Simulation summary

| compound | space group | theory | remark | energy of mixing from ZrPtNi4 and ZrPtPd4 in the F-43m structure [meV/atom] |
|---|---|---|---|---|
| ZrPtNiPd3 | #160 | EAM (force field) | doubtful: the cell and its end members may not have kept one structure | 47.52 |